BaInSiF (space group P4/nmm, No. 129) was studied in BLYP, where its density of states within about 0.2 eV of the Fermi level equals 0.129 states/eV per atom.
HfTiTe4 (space group P2/m) (at 4.5 GPa) was studied in DFT-LDA, where its density of states within about 0.2 eV of the Fermi level equals 0.389 states/eV per atom.
Within N12, CdV₄GaC₂ (space group P6̄m2, No. 187) is found to have a density of states within about 0.2 eV of the Fermi level of 0.493 states/eV per atom.
Within vdW-DF2, Nb₂GaC (space group R3m, No. 160) is found to have a density of states within about 0.2 eV of the Fermi level of 0.443 states/eV per atom and a mean Fermi velocity of 4.321 10⁵ m/s.
Hf₃TaCN₃ (space group Pmmm, No. 47) was studied in DFT (r2SCAN), where its density of states within about 0.2 eV of the Fermi level equals 0.299 states/eV per atom.
Within hybrid DFT (HSE06), YNiSi (space group P4/nmm, No. 129) is found to have a density of states within about 0.2 eV of the Fermi level of 0.550 states/eV per atom, a shear modulus (Hill average) of 54.35 GPa, a Young's modulus (Hill average) of 138.6 GPa, an elastic constant C11 of 188.3 GPa, an elastic constant C12 of 56.56 GPa and an elastic constant C13 of 72.28 GPa.
Within DFT-LDA, BaAgSiGe2 (space group I4mm) is found to have a density of states within about 0.2 eV of the Fermi level of 0.224 states/eV per atom.
Within r2SCAN+rVV10, ZnNi₂In (space group P6₃/mmc, No. 194) is found to have a density of states within about 0.2 eV of the Fermi level of 0.540 states/eV per atom.
Within r2SCAN+D3(BJ), infinite-layer SrCuO₂ (+0.75% uniaxial strain parallel to [100]) is found to have a density of states within about 0.2 eV of the Fermi level of 0.174 states/eV per atom and a mean Fermi velocity of 6.913 10⁵ m/s.
Within SG4, Mg3Hf4Zr2 (space group P-1) (at 2 GPa) is found to have a density of states within about 0.2 eV of the Fermi level of 0.578 states/eV per atom.
ScTi₂Al₄ (space group I4/mmm, No. 139) was studied in DFT-LDA, where its density of states within about 0.2 eV of the Fermi level equals 0.975 states/eV per atom.
Ni₂As (space group Immm, No. 71) was studied in HSEsol, where its density of states within about 0.2 eV of the Fermi level equals 0.360 states/eV per atom and its mean Fermi velocity equals 6.784 10⁵ m/s.
LiTeF₆ (space group Fm3̄m, No. 225) was studied in DFT (PBEsol), where its density of states within about 0.2 eV of the Fermi level equals 0.441 states/eV per atom, its shear modulus (Hill average) equals 12.95 GPa, its Young's modulus (Hill average) equals 33.86 GPa, its elastic constant C11 equals 54.37 GPa, its elastic constant C12 equals 16.72 GPa and its elastic constant C44 equals 10.04 GPa.
Within r2SCAN+SOC, Pb5Si3 (space group Cm) (on the lattice of Sn5Si3) is found to have a density of states within about 0.2 eV of the Fermi level of 0.088 states/eV per atom.
LaPtTe (space group P6̄m2, No. 187) was studied in hybrid DFT (HSE06), where its density of states within about 0.2 eV of the Fermi level equals 0.600 states/eV per atom, its mean Fermi velocity equals 4.382 10⁵ m/s, its shear modulus (Hill average) equals 45.00 GPa, its Young's modulus (Hill average) equals 116.5 GPa, its elastic constant C11 equals 186.7 GPa and its elastic constant C12 equals 98.91 GPa.
Within PBEsol+SOC, Ta₂Se₃ (space group P2₁/m, No. 11) is found to have a density of states within about 0.2 eV of the Fermi level of 0.408 states/eV per atom.
dhcp Pd (space group P63/mmc) (+1.6% uniaxial strain along [11-20]) was studied in DFT (r2SCAN), where its density of states within about 0.2 eV of the Fermi level equals 2.065 states/eV per atom, its mean Fermi velocity equals 2.424 10⁵ m/s, its energy relative to the unstrained cell equals 0.609 meV/atom and its uniaxial stress, positive in tension equals 0.758 GPa.
Au₃InAl₂ (space group P4/mmm, No. 123) was studied in LDA (VWN), where its density of states within about 0.2 eV of the Fermi level equals 0.349 states/eV per atom.
BaMg6Al2 (space group P4/mmm) was studied in revTPSS (remark: doubtful), where its density of states within about 0.2 eV of the Fermi level equals 0.464 states/eV per atom.
Sr₃ZnO (space group Pm3̄m, No. 221) was studied in LDA (VWN), where its density of states within about 0.2 eV of the Fermi level equals 0.957 states/eV per atom.
Within r2SCAN+rVV10, Ti₄Ir (space group I4/m, No. 87) is found to have a density of states within about 0.2 eV of the Fermi level of 1.215 states/eV per atom.
Within DFT (r2SCAN), Hf₂Ta₂CN₃ (space group P3m1, No. 156) is found to have a density of states within about 0.2 eV of the Fermi level of 0.362 states/eV per atom.
CaLaZn₃In (space group P3m1, No. 156) was studied in vdW-DF2, where its density of states within about 0.2 eV of the Fermi level equals 0.911 states/eV per atom.
Within hybrid DFT (HSE06), Sc₂NS (space group R3m, No. 160) is found to have a density of states within about 0.2 eV of the Fermi level of 0.366 states/eV per atom and a mean Fermi velocity of 4.293 10⁵ m/s.
Within DFT (PBEsol), Zr₃Ni₂Ga (space group P4/mmm, No. 123) is found to have a density of states within about 0.2 eV of the Fermi level of 0.851 states/eV per atom, a shear modulus (Hill average) of 36.83 GPa, a Young's modulus (Hill average) of 101.3 GPa, an elastic constant C11 of 172.6 GPa, an elastic constant C12 of 119.8 GPa and an elastic constant C13 of 110.9 GPa.
Sr₃InO (space group Pm3̄m, No. 221) was studied in DFT (PBEsol), where its density of states within about 0.2 eV of the Fermi level equals 0.963 states/eV per atom.
MoSi2-type Ti₂Pd (+1.5% biaxial strain parallel to (110)) was studied in sX-LDA, where its density of states within about 0.2 eV of the Fermi level equals 0.590 states/eV per atom and its mean Fermi velocity equals 4.571 10⁵ m/s.
Within r2SCAN-L, Hf₂PdIn (space group P4/mmm, No. 123) is found to have a density of states within about 0.2 eV of the Fermi level of 0.773 states/eV per atom and a mean Fermi velocity of 3.812 10⁵ m/s.
Within OFR2, TiNbAl (space group P6₃/mmc, No. 194) (+3.6% shear, axes [112̄0] and [11̄00]) is found to have a density of states within about 0.2 eV of the Fermi level of 0.454 states/eV per atom, an energy relative to the unstrained cell of 5.560 meV/atom and a shear stress of 2.979 GPa.
TaRh₂ (space group Cmcm, No. 63) (biaxially strained by -3.6% in the (010) plane, cell otherwise fixed) was studied in DFT (PBEsol), where its density of states within about 0.2 eV of the Fermi level equals 0.633 states/eV per atom, its energy relative to the unstrained cell equals 82.02 meV/atom and its mean in-plane stress, positive in tension equals -27.07 GPa.
TiBiTe₂ (space group P6̄m2, No. 187) was studied in rSCAN, where its density of states within about 0.2 eV of the Fermi level equals 0.412 states/eV per atom, its mean Fermi velocity equals 5.422 10⁵ m/s, its spin polarisation near the Fermi level equals 33.79 % and its largest spin moment on one atom equals 0.650 μB.
Within DFT-LDA, Zn₃Ag (space group Cmmm, No. 65) (lattice parameters set to Cd₃Ag values) is found to have a density of states within about 0.2 eV of the Fermi level of 0.331 states/eV per atom and a mean Fermi velocity of 10.18 10⁵ m/s.